Simulation summary

| Formula | Symmetry | Functional | Remark | Magnetic moment [μB/atom] |
|---|---|---|---|---|
| monoclinic V5B4S4 | Pm | GGA-PBE | - | 0.00 |
| tetragonal TaNSe | P4/nmm | r2SCAN+rVV10 | - | 0.00 |
| trigonal SnNa3RbO3 | P-3 | r²SCAN | - | 0.00 |
| MnSnO4 | P-421m | r2SCAN+U | - | 0.00 |
| tetragonal Co9P | P4/m | GGA-PBE | - | 1.33 |
| orthorhombic ScCuPbS3 | Cmcm | r²SCAN | - | 0.00 |
| monoclinic Pb3Pd9Li8 | C2/m | GGA-PBE | - | 0.00 |
| tetragonal FeI2 | P4_2/nmc | r2SCAN+rVV10 | - | 0.00 |
| monoclinic KO2 | C2/c | r²SCAN | the magnetic order is undecided | 0.00 |
| orthorhombic Zr5Sr2Ba2O14 | Cmmm | r²SCAN | - | 0.00 |
| trigonal Ca2H2O | P-3m1 | r2SCAN+rVV10 | - | 0.00 |
| Li2HgO2 | R-3 | r²SCAN | - | 0.00 |
| monoclinic TiMnCa2O6 | P2_1/c | GGA-PBE | - | 0.00 |
| monoclinic InKGe2O6 | C2/c | r²SCAN | - | 0.00 |
| orthorhombic Hg3Cs2Se4 | Ibam | r2SCAN+rVV10 | - | 0.00 |
| tetragonal TlClO2 | P-42_1m | r2SCAN+rVV10 | - | 0.00 |
| orthorhombic AlZnY | Cmcm | r²SCAN | - | 0.00 |
| trigonal CdPb2F6 | P-3m1 | HSE06 | - | 0.00 |
| TiNbCSe | P-3m1 | GGA-PBE | - | 0.00 |
| monoclinic AuRb3O3 | C2/m | GGA-PBE | - | 0.00 |
| monoclinic TaI4 | C2/m | r2SCAN+rVV10 | - | 0.00 |
| tetragonal Co2GdP2 | I4/mmm | r²SCAN | - | 1.73 |
| Cr2TiO5 | C2/c | r²SCAN | - | 0.00 |
| orthorhombic VCl2 | Pmma | r2SCAN+rVV10 | - | 0.00 |
| cubic AuCs3O | Pm-3m | r2SCANh | - | 0.00 |
| hexagonal Cu3KS3 | P-6m2 | r²SCAN | - | 0.00 |
| trigonal BaTlPO4 | P-3m1 | HSEsol | - | 0.00 |
| P2-type CoNaO2 | - | r2SCAN+U | - | 0.00 |
| monoclinic Cu5LuS4 | Pm | r²SCAN | - | 0.00 |
| cubic TlRhK2 | Fm-3m | r²SCAN | - | 0.00 |
| hexagonal Al3CaBa2Si3 | P-6m2 | r²SCAN | - | 0.00 |
| monoclinic FeMnLa2O6 | P2_1/c | GGA-PBE | - | 0.70 |